DFT-r2SCAN run on an extra W atom in amorphous Ta40W35Si25, relaxed from the largest voids, mean over sites (remark: a learned potential made the glass) finished: q_Bader(W) at the energy minimum = -0.44 e, atoms-in-molecules (AIM) volume of W at its stable site = 17.5 Å^3, m_W at the local minimum = 0.0 μB, relaxed NN distance around W = 2.43 Å
DFT-r2SCAN run on hexagonal Ru in P63/mmc, hexagonal, W substitutional finished: q_Bader(W) = 0.90 e, μ(W) = 0.0 μB, relaxation volume = 2.3 Å^3, minimum W-Ru distance = 2.65 Å
r2SCAN on r2SCAN+rVV10 geometries run on clean (110) surface of tungsten, surface W atom (bonded to H and 10 W; level with the adsorbate-free surface's top heavy atom; one of 2 alike) beside reacted SiHMe3 (split into C3H9Si (on W) and H (on W)), adsorbed at an areal density of 0.88/nm² (remark: other products may be lower) finished: net Bader charge of the tungsten atom in the ground state = 0.06 e, Bader charge of W with the core hole (hole charge included) = -0.51 e
DFT-r2SCAN run on tetragonal Ta4N3 in I4/mmm, tetragonal, W substituting for Ta, ordered alloy, most stable of the symmetry-inequivalent sites finished: q_Bader(W) = 0.88 e, μ(W) = 0.0 μB, relaxation volume = -1.7 Å^3, minimum W-N distance = 2.13 Å
r2SCAN on r2SCAN+rVV10 geometries run on Ir(111) surface with a 1/4 ML (2×2) oxygen overlayer in fcc hollow sites, W atom (bonded to 5 Cl, and to O of the surface) of intact adsorbed WCl5, adsorbed at an areal density of 0.98/nm² (remark: a bond of the surface opens) finished: net Bader charge of the tungsten atom in the ground state = 2.45 e, Bader charge of W with the core hole (hole charge included) = 2.02 e, ΔN_Bader of the adsorbate (core-hole state minus ground state, overestimates charge transfer) = 1.19
DFT-r2SCAN run on cubic AlNi in Pm-3m, cubic, W substituting for Al at the (112) antiphase boundary, R = 1/2[11-1] finished: Bader charge of W at the site nearest the fault plane = -0.52 e, d_min(W–X) at the site nearest the fault plane, X = any neighboring atom = 2.452 Å, net atomic charge of W from Bader analysis, far from the fault = 0.40 e, nearest-neighbor distance of W far from the fault = 2.481 Å, relaxation volume at a bulk-like site far from the fault plane = 5.0 Å^3
DFT-r2SCAN run on W on Ta's site in amorphous Ta2N, mean over sites (remark: a learned potential made the glass) finished: net atomic charge of W from Bader analysis = 0.64 e, Bader region volume of the W atom = 16.1 Å^3, W magmom = 0.0 μB, nearest-neighbor distance of W = 2.06 Å
DFT-r2SCAN run on cubic Cu in Fm-3m, cubic, W_Cu at the (111) intrinsic stacking fault finished: Bader charge of W at the site nearest the fault plane = 0.59 e, d_min(W–X) at the site nearest the fault plane, X = any neighboring atom = 2.564 Å, net atomic charge of W from Bader analysis, far from the fault = 0.58 e, nearest-neighbor distance of W far from the fault = 2.565 Å, relaxation volume at a bulk-like site far from the fault plane = 5.8 Å^3
r2SCAN on r2SCAN+rVV10 geometries run on clean (110) surface of molybdenum, W atom (in Cl4W; bonded to 4 Cl, and to 3 Mo of the surface) of the adsorbed product of the step WCl5 → WCl4* + Cl*, adsorbed at an areal density of 0.89/nm² (remark: the product may have lower forms) finished: net Bader charge of the tungsten atom in the ground state = 0.96 e, Bader charge of W with the core hole (hole charge included) = 0.59 e, ΔN_Bader of the adsorbate (core-hole state minus ground state, overestimates charge transfer) = 1.21
r2SCAN on r2SCAN+rVV10 geometries run on hydroxyl-terminated wurtzite ZnO(0001) with bridging OH at a surface density of 5.6 nm⁻², W atom (in F5W; bonded to 5 F, and to 2 O of the surface) of the adsorbed product of the step O-H* + WF6 → O-WF5* + HF, adsorbed at an areal density of 0.92/nm² (remark: the slab has an unscreened polarization field; the product may have lower forms; less sure, as electrons probably drifted into a level that the hole pulls down) finished: Bader charge of W with the core hole (hole charge included) = 3.12 e, ΔN_Bader of the adsorbate (core-hole state minus ground state, overestimates charge transfer) = 0.59
DFT-r2SCAN run on 2H-WSe2, tungsten divacancy, 2H polytype, experimental lattice constants, charge state 0 finished: W Bader charge (one atom, 5.1 Å from the defect center) = 1.15 e
DFT-r2SCAN run on W_Ru in a-Ru72B28, sample mean, one value per site (remark: a learned potential made the glass) finished: net atomic charge of W from Bader analysis = 1.01 e, Bader region volume of the W atom = 12.6 Å^3, W magmom = 0.0 μB, nearest-neighbor distance of W = 2.30 Å
DFT-r2SCAN run on hexagonal TaSi2 in P6222, hexagonal, W in an interstitial position finished: q_Bader(W) = -1.38 e, μ(W) = 0.0 μB, relaxation volume = 27.1 Å^3, minimum W-Si distance = 2.26 Å, minimum W-Ta distance = 2.62 Å
r2SCAN+rVV10 run on one W atom on free-standing monolayer 1T-PtS2 with one S vacancy in the upper face, where it lands from above finished: net atomic charge of W from Bader analysis = 1.09 e, μ_W (Hirshfeld) = 1.89 μB, total magnetization = 2 μB, shortest W-Pt distance = 2.45 Å
DFT-r2SCAN run on 2H-WS2, complex of C substituting for S and a vacancy on the W sublattice, 2H polytype, experimental lattice constants, charge state 0 finished: W Bader charge (one atom, 3.1 Å from the defect center) = 1.37 e, W Bader charge (one atom, 3.2 Å from the defect center) = 1.41 e, W Bader charge (one atom, 3.4 Å from the defect center) = 1.41 e, W Bader charge (one atom, 3.5 Å from the defect center) = 1.46 e, S Bader charge (one atom, 3.5 Å from the defect center) = -0.72 e, S Bader charge (one atom, 3.7 Å from the defect center) = -0.72 e
r2SCAN+rVV10 run on one W atom on free-standing pristine monolayer 1H-WS2, where it lands finished: net atomic charge of W from Bader analysis = 0.62 e, μ_W (Hirshfeld) = 4.04 μB, total magnetization = 6 μB, shortest W-S distance = 2.42 Å, smallest W···W distance = 3.06 Å
DFT-r2SCAN run on W atom inserted into amorphous Pd80Si20, atom relaxed after insertion at the largest voids, unweighted mean over sites (remark: a learned potential made the glass) finished: q_Bader(W) at the energy minimum = 1.06 e, atoms-in-molecules (AIM) volume of W at its stable site = 13.9 Å^3, m_W at the local minimum = 0.0 μB, relaxed NN distance around W = 2.51 Å
DFT-r2SCAN run on hexagonal TaN in P-6m2, hexagonal, interstitial W diffusion finished: tungsten Bader net charge in the minimum-energy state = -0.20 e, magnetic moment of W in the lowest-energy state = 0.0 μB, defect-induced volume change upon relaxation, lowest-energy state = 27.3 Å^3, shortest W-N distance in the lowest-energy state = 2.06 Å, shortest W-Ta distance in the lowest-energy state = 2.35 Å
DFT-r2SCAN run on W(001)/orthorhombic Hf0.5Zr0.5O2/W(001) stack with 6.0 extra O atoms per nm², W atom (bonded to 1 H at 1.97 Å, 2 O at 2.00 to 2.60 Å and 6 W at 2.68 to 3.29 Å; bonded to the added H; in the electrode's outer plane that the polarization points towards) at H on O's site (1.1 Å outside the electrode's outer plane that the polarization points towards) in a stack (remark: one small model of the interface; the stack has a lower, rebuilt form; includes a wider rearrangement of the stack) finished: ground-state net Bader charge on the tungsten atom = 0.63 e
r2SCAN+rVV10 run on lone W atom on a substrate-free pristine 1H-WSe2 single layer, at its final position after adsorption finished: net atomic charge of W from Bader analysis = 0.42 e, μ_W (Hirshfeld) = 4.31 μB, total magnetization = 6 μB, shortest W-Se distance = 2.57 Å, smallest W···W distance = 3.26 Å
DFT-r2SCAN run on TiSi2 in Fddd, W migration by the vacancy mechanism, on Ti's site, paired with a vacancy of Ti, axes a < b < c finished: QTAIM (Bader) net atomic charge of W at the saddle point = 0.08 e, magnetic moment of W at the transition state = 0.61 μB, relaxation volume at the saddle point = 4.6 Å^3, closest W-Si contact in the saddle-point configuration = 2.36 Å
DFT-r2SCAN run on W atom inserted into amorphous Ta4N, atom relaxed after insertion at the largest voids, unweighted mean over sites (remark: a learned potential made the glass) finished: q_Bader(W) at the energy minimum = -0.82 e, atoms-in-molecules (AIM) volume of W at its stable site = 19.9 Å^3, m_W at the local minimum = 0.0 μB, relaxed NN distance around W = 2.40 Å
r2SCAN+rVV10 run on one W adatom on free-standing monolayer 1H-MoS2 with a 21.8° pentagon-heptagon tilt boundary containing S-S bonds, at its final position after adsorption finished: net atomic charge of W from Bader analysis = 1.31 e, shortest W-S distance = 2.34 Å, shortest W-Mo distance = 2.56 Å
r2SCAN on r2SCAN+rVV10 geometries run on pristine monoclinic WO3(001), surface W atom (bonded to 6 O; 1.7 Å below the surface's top heavy atom; one of 4 alike) finished: net Bader charge of the tungsten atom in the ground state = 3.06 e
DFT-r2SCAN run on amorphous Al2O3 between W(110) electrodes with 6.2 more O per nm², W atom (bonded to 13 W at 2.71 to 3.23 Å and 1 Al at 2.73 Å; bonded to the added Al; 2.2 Å into the electrode from the electrode's outer plane) at Al on W's site (in the electrode's outer plane) in a stack (remark: one small model of the interface; the stack has a lower, rebuilt form; includes a wider rearrangement of the stack) finished: ground-state net Bader charge on the tungsten atom = -0.26 e
r2SCAN on r2SCAN+rVV10 geometries run on gaseous tungsten hexafluoride (WF6), W atom (bonded to 6 F), isolated, in vacuum finished: net Bader charge of the tungsten atom in the ground state = 3.43 e, Bader charge of W with the core hole (hole charge included) = 3.32 e
DFT-r2SCAN run on W atom inserted into amorphous Zr41Si11N48, atom relaxed after insertion at the largest voids, unweighted mean over sites (remark: a learned potential made the glass) finished: Bader partial charge of tungsten at the transition state of the lowest-activation-energy hop = 0.60 e, QTAIM atomic volume of W at the saddle point of the hop with the smallest migration barrier = 19.2 Å^3, μ(W) at the saddle point, lowest-barrier hop = 0.1 μB, nearest-neighbor distance of W at the saddle point of the lowest-barrier hop = 2.05 Å
DFT-r2SCAN run on hexagonal ZrB2 in P6/mmm, hexagonal, vacancy-assisted W migration, Zr-site substitutional–vacancy pair, vacancy also on the Zr site finished: tungsten Bader net charge in the minimum-energy state = 0.98 e, magnetic moment of W in the lowest-energy state = 0.0 μB, defect-induced volume change upon relaxation, lowest-energy state = -10.2 Å^3, shortest W-B distance in the lowest-energy state = 2.50 Å, shortest W-Zr distance in the lowest-energy state = 3.15 Å
DFT-r2SCAN run on cubic AlRh in Pm-3m, cubic, W substituting for Rh at the (110) antiphase boundary, displacement vector 1/2[1-11], after lateral displacement from the ideal structure finished: Bader charge of W at the site nearest the fault plane = -1.32 e, d_min(W–X) at the site nearest the fault plane, X = any neighboring atom = 2.61 Å, net atomic charge of W from Bader analysis, far from the fault = -2.64 e, nearest-neighbor distance of W far from the fault = 2.582 Å, relaxation volume at a bulk-like site far from the fault plane = 3.8 Å^3
r2SCAN on r2SCAN+rVV10 geometries run on hydroxylated monoclinic HfO2(-111), with 2.3 terminal OH and 2.3 bridging OH per nm², W atom (bonded to 6 F, and to 2 O of the surface) of intact adsorbed WF6, coverage 0.76 per nm² (remark: less sure, as electrons probably drifted into a level that the hole pulls down) finished: Bader charge of W with the core hole (hole charge included) = 3.12 e, ΔN_Bader of the adsorbate (core-hole state minus ground state, overestimates charge transfer) = 0.62
DFT-r2SCAN run on Ti2CN in I41/amd, W migration by the interstitial mechanism, an ordered alloy finished: tungsten Bader net charge in the minimum-energy state = 1.53 e, magnetic moment of W in the lowest-energy state = 0.0 μB, defect-induced volume change upon relaxation, lowest-energy state = 24.5 Å^3, shortest W-N distance in the lowest-energy state = 1.96 Å, shortest W-C distance in the lowest-energy state = 1.98 Å, shortest W-Ti distance in the lowest-energy state = 2.34 Å
rev-vdW-DF2 run on single W atom on freestanding 1H-NbS2 monolayer with an S divacancy formed by removing the top and bottom S atoms of one column, at its final position after adsorption finished: net atomic charge of W from Bader analysis = 0.19 e, shortest W-S distance = 2.41 Å, shortest W-Nb distance = 2.50 Å